Relaxed structures from a DFT study of Ca on Hf's site next to Nb on Hf's site in HfO2 (P21/c)

They can include metastable forms, forms that only their symmetry keeps from distorting, and reference structures, such as a clean host or a free molecule. Many lattices were held, and may come from another functional. Learned potentials proposed many of the starting structures, and made any amorphous part.

A supercell with the defect (1 Ca, 46 Hf, 1 Nb and 96 O atoms, charge -2, net moment 1 μB), relaxed in HSE06:
144
Lattice="-4.2489 10.3633 -5.2169 4.2489 10.3633 5.2169 11.0918 -5.1816 -5.2374" pbc="T T T"
Ca 7.74 5.345 -8.928
O 6.059 6.582 -7.857
O 6.542 3.742 -7.689
O 6.686 9.047 -7.736
O 8.477 0.87 -7.043
O 3.332 6.021 -7.019
O 8.481 11.248 -7.04
O 8.531 6.053 -6.859
Hf 5.102 4.975 -6.768
Hf 5.097 10.129 -6.765
Hf 7.29 2.368 -6.321
Hf 2.198 7.548 -6.31
Hf 7.313 7.515 -6.322
O 8.998 -1.698 -6.031
O 3.906 3.46 -6.023
O 9.014 3.454 -6.03
O -1.205 8.648 -6.008
O 3.918 8.624 -6.039
O 9.02 8.665 -6.028
O 10.77 -3.854 -5.44
O 10.85 1.267 -5.352
O 5.737 1.255 -5.345
O 0.639 6.421 -5.337
O 5.729 6.421 -5.298
O 10.85 6.441 -5.337
O 0.63 11.613 -5.339
O 5.729 11.616 -5.347
O 10.852 11.584 -5.345
O 6.22 3.923 -5.1
O 1.12 9.103 -5.127
O 6.211 9.112 -5.12
O 8.043 1.721 -4.415
O 2.928 6.915 -4.411
O 8.01 6.95 -4.368
O 2.931 12.088 -4.422
O 8.036 12.079 -4.434
O -2.165 12.224 -4.448
Hf 9.759 2.81 -4.16
Hf 9.76 7.982 -4.157
Hf -0.479 13.172 -4.153
Hf 9.759 13.175 -4.158
Hf 9.798 -2.415 -4.142
Hf 4.657 2.813 -4.146
Hf -0.423 7.977 -4.127
Hf 4.66 7.987 -4.146
Hf 4.646 13.163 -4.148
Hf 6.887 0.207 -3.698
Hf 11.989 0.221 -3.712
Hf 1.765 5.39 -3.69
Hf 6.869 5.402 -3.699
Hf 11.975 5.402 -3.722
Hf 1.749 10.568 -3.682
Hf 6.875 10.574 -3.711
Hf 11.987 10.576 -3.717
Hf 6.869 15.76 -3.702
O 8.6 -0.88 -3.422
O 3.494 4.331 -3.432
O 8.589 4.322 -3.429
O 3.508 9.515 -3.436
O 8.594 9.501 -3.423
O 3.479 14.679 -3.424
O 8.57 14.681 -3.436
O -1.411 9.52 -3.341
O 10.414 11.647 -2.753
O 5.314 1.332 -2.732
O 10.414 1.336 -2.742
O 0.192 6.505 -2.72
O 5.307 6.527 -2.713
O 10.403 6.508 -2.739
O 0.213 11.712 -2.721
O 5.318 11.698 -2.739
O 5.294 16.882 -2.733
O 5.789 -1.342 -2.509
O 0.671 3.85 -2.499
O 5.789 3.845 -2.503
O 10.889 3.844 -2.526
O 0.817 8.998 -2.511
O 5.798 9.025 -2.506
O 10.899 9.012 -2.515
O 0.678 14.221 -2.485
O 5.777 14.204 -2.505
O 2.504 0.861 -1.811
O 7.615 0.854 -1.81
O 7.601 6.031 -1.791
O 2.506 6.056 -1.809
O 12.708 6.056 -1.839
O 2.527 11.243 -1.816
O 7.615 11.227 -1.815
O 2.5 16.406 -1.797
Nb -0.916 10.118 -1.555
Hf 4.218 -0.22 -1.528
Hf -0.897 4.959 -1.517
Hf 4.233 4.974 -1.529
Hf 9.331 4.966 -1.541
Hf 4.228 10.15 -1.542
Hf 9.339 10.145 -1.548
Hf -0.896 15.325 -1.522
Hf 4.21 15.322 -1.531
Hf 1.336 2.369 -1.056
Hf 6.44 2.369 -1.089
Hf 11.544 2.376 -1.103
Hf 1.332 7.566 -1.089
Hf 6.441 7.557 -1.085
Hf 11.561 7.556 -1.095
Hf 1.31 12.718 -1.089
Hf 6.452 12.741 -1.093
Hf 1.308 17.942 -1.073
O 3.076 3.479 -0.853
O 8.164 3.446 -0.825
O 13.197 3.499 -0.817
O 3.067 8.643 -0.806
O 8.162 8.633 -0.818
O 3.046 13.815 -0.809
O 4.872 6.444 -0.105
O 9.979 6.439 -0.128
O 4.885 11.618 -0.133
O 0.156 19.371 0.004
O 5.376 3.937 0.101
O 10.449 3.929 0.099
O 0.235 3.953 0.108
O 0.221 9.117 0.093
O 5.368 9.111 0.098
O 10.461 9.111 0.1
O 0.252 14.273 0.119
O 5.356 14.281 0.11
O 2.064 6.927 0.809
O 7.178 6.909 0.807
O 12.28 6.91 0.795
O 2.078 12.071 0.794
O 7.187 12.088 0.797
O 2.062 17.294 0.824
Hf 3.789 8 1.082
Hf 8.902 7.987 1.073
Hf 3.79 13.165 1.079
Hf 6.001 5.397 1.535
Hf 6.008 10.582 1.517
O 2.645 4.369 1.789
O 2.605 9.495 1.802
O 7.734 9.493 1.799
O 2.615 14.669 1.804
O 4.446 6.536 2.503
O 4.452 11.689 2.461
O 4.934 9.041 2.689
Hf 3.353 10.153 3.699
